Calculated properties

Task: estimate the optB88-vdW result for Al substituting for Sn in ZrIrSn in P-62c (1 in 12).
Answer: average DOS within approximately ±0.4 eV of the Fermi level 0.394 states/eV per atom

Task: estimate the PBEsol result for Ag₄C₄N₄TeS₃ in Pm, #6.
Answer: hole conductivity effective mass (directional harmonic mean) 0.579 m₀ and AgCNS–AgCNTe mixing energy (Pnnm endmembers as reference) 10.04 meV atom⁻¹

Q: What does HSE06 give for a neutral Ga vacancy (V_Ga) in Nb₃GaC in Cmcm, #63 (30-atom host supercell)?
A: The average DOS within approximately ±0.4 eV of the Fermi level is 0.400 states/eV per atom.

Q: What does HSE06 give for a (10-10) slab of GdPt₂In in P6₃/mmc, #194 (11.8 Å thick layer)?
A: The net magnetic moment μ is 1.80 μB/atom.